Calculated properties

Within r2SCAN on r2SCAN+rVV10 geometries, an N atom (in C6H18HfN3; bonded to 2 H and Hf; accepting an H bond from O) of the adsorbed product of the step O-Hf(NEtMe)3* + NH3 → O-Hf(NH2)(NEtMe)2* + HNEtMe (earlier: Hf(NEtMe)4 binds at O-H and loses NEtMe as HNEtMe) on OH-terminated α-cristobalite SiO<sub>2</sub>(101) bearing 4.9 single Si–OH groups per square nanometer (0.61 nm⁻² coverage) (remark: the product may have lower forms) is found to have a ground-state Bader charge of N of -1.40 e, a Q<sub>Bader</sub> of N (final state, incl. core-hole charge) of -1.30 e and a change in adsorbate Bader electron population from the ground state to the core-hole state (overestimates electron transfer) of 0.15. Within r2SCAN on r2SCAN+rVV10 geometries, a surface N atom (bonded to 2 H and Si, and to In of the adsorbate; donating an H bond to N; level with the adsorbate-free surface's top heavy atom; one of 2 alike) beside the adsorbed product of the step N-InMe2* + NH3 → N-InMe(NH2)* + CH4 (earlier: InMe3 binds at N-H and loses Me as CH4) on β-Si<sub>3</sub>N<sub>4</sub>(0001) (6.0 NH<sub>2</sub>/nm², 6.0 NH/nm²) (0.67 nm⁻² coverage) (remark: the product may have lower forms) is found to have a ground-state Bader charge of N of -1.59 e, a Q<sub>Bader</sub> of N (final state, incl. core-hole charge) of -1.42 e and a spread of the N 1s initial-state shifts across like atoms (highest minus lowest) of 0.17 eV. Within DFT (r2SCAN), S on N's site next to a vacancy of N in wurtzite AlN (P63mc) (charge 0, atom: N with 4 Al at 1.84 to 1.90 Å, 3.2 Å from the defect) is found to have a ground-state Bader charge of N of -2.41 e and a change in N Bader charge relative to the perfect crystal of -0.01 e. An N atom (bonded to 3 F, and to Ru of the surface) of intact adsorbed NF3 on clean Ru(0001) (0.99 nm⁻² coverage) was studied in r2SCAN on r2SCAN+rVV10 geometries (remark: at best metastable, as a reacted form is lower), where its ground-state Bader charge of N equals 0.68 e, its Q<sub>Bader</sub> of N (final state, incl. core-hole charge) equals 0.25 e and its change in adsorbate Bader electron population from the ground state to the core-hole state (overestimates electron transfer) equals 1.08. The hydrogen-silicon pair (H<sub>i</sub>–Si<sub>Ga</sub>) in gallium nitride (net charge 0 e) was studied in DFT (r2SCAN), where its q<sub>Bader</sub>(N) for one atom 1.8 Å from the defect center equals -1.80 e, its average Bader charge of 2 N atoms 1.9 Å from the defect center equals -1.82 e, its average Bader charge of 2 Ga atoms 2.3 Å from the defect center equals 1.63 e, its q<sub>Bader</sub>(N) for one atom 2.7 Å from the defect center equals -1.77 e, its average Bader charge of 2 Ga atoms 2.7 Å from the defect center equals 1.61 e and its average Bader charge of 3 N atoms 2.9 Å from the defect center equals -1.60 e.